* Ir on Hf's site in amorphous Hf41Si11N48, mean over sites: r²SCAN (remark: not checked against measurements; a learned potential made the glass; some hops differ from the host atom's; some hops don't start from their lowest state; sites were chosen for an easy hop of the host's atom) binding energy with an adjacent hafnium vacancy, positive when binding is favorable -1.62 eV, excess activation energy of vacancy-mediated hopping over Hf's own (hop barrier difference less vacancy binding) 0.84 eV